DFT results

AgZn3GaS5 [P1] by r²SCAN → lattice constant a 6.337 Å, lattice constant b 6.670 Å, lattice constant c 10.19 Å
BSeS [P1̄, no. 2] by r2SCAN+D3(BJ) → lattice constant a 4.125 Å, lattice constant b 5.692 Å, lattice constant c 6.272 Å
ordered In₀.₅Ga₁.₅NAs [Cmm2, no. 35], Si dopant on an In site (Si_In), on 1 of 4 sublattice sites by r²SCAN → lattice constant a 7.287 Å, lattice constant b 7.391 Å, lattice constant c 5.126 Å, mean distance from the doped site to its 4 nearest neighbours 2.064 Å, change in volume per atom -1.772 %
KAuS2 [P4/mbm] by HSE → lattice constant a 7.621 Å, lattice constant c 3.508 Å, density 4.893 g/cm³, mean distance to the nearest neighbour 2.617 Å, mean distance from S to its 2 nearest neighbours 2.353 Å
Hf₂Sn [I4/mmm, no. 139] by r²SCAN → lattice constant a 3.658 Å, lattice constant c 9.677 Å, density 12.20 g/cm³, mean distance to the nearest neighbour 3.035 Å, shortest distance between two atoms 3.035 Å
CsAgZrF₆ [P312, no. 149] by HSE → lattice constant a 6.226 Å, lattice constant c 6.114 Å
VRuAg₂ [P4/nmm, no. 129] by r²SCAN → lattice constant a 2.945 Å, lattice constant c 14.25 Å
Zr₈C₄O₃ [C2/m, no. 12] by r²SCAN → lattice constant a 9.283 Å, lattice constant b 9.326 Å, lattice constant c 6.561 Å